Calculated properties

P at the Σ5 (001) twist GB in fcc Cu (A = 0.64 nm² per solute) was studied in RPBE (remark: the same calculation in r2SCAN missed its lab check), where its segregation energy from a substitutional site in bulk Cu (negative if bound) (most stable site) equals -0.44 eV.